Calculated properties

tetragonal magnesium boron nitride (Mg₃BN₃) (space group P4/mmm) was studied in rSCAN (remark: doubtful), where its hole mass (harmonic mean over directions) equals 1.042 m_e.